First-principles data

SrBiFeTiO6 (R3), selenium substitutional on oxygen (next to 1 Fe and 1 Ti), 1 in 24 by hybrid DFT (HSE06) (remark: not the ground state) -> calculated widest gap near the Fermi level 2.562 eV, calculated gap between filled and empty levels 2.562 eV, net spin moment of the cell 20 μB, largest spin moment on one atom 4.034 μB
PbBi2S4 (R-3m), sheet, 2 layers by rVV10 -> ionization energy 6.20 eV
ZrWCoSi2(100) surface (I-4m2), 3.7 Å film by DFT (PBEsol) -> surface energy 2.19 J/m²
Y8RuCu2, (110) film, about 10 Å thick (on the ordered crystal's own axes) by hybrid DFT (HSE06) -> density of states within about 0.2 eV of the Fermi level 0.855 states/eV per atom
MnFeCoPd(110) surface (P4mm), 3.8 Å film by DFT (PBEsol) -> work function 4.77 eV
Ra2LaOsO6 (Fm-3m), neutral vacant oxygen site, 30-atom cell, from the pure elements by DFT (r2SCAN) (remark: not the ground state) -> formation energy 5.23 eV
BaPdSiGe2(100) surface (I4mm), 9.0 Å film by hybrid DFT (HSE06) -> work function 3.65 eV
Nb4O5 (P42/nmc), antimony substitutional on niobium, 1 in 16 by hybrid DFT (HSE06) (remark: doubtful: a missing or small moment may come from starting with too little spin, or none) -> density of states within about 0.4 eV of the Fermi level 0.169 states/eV per atom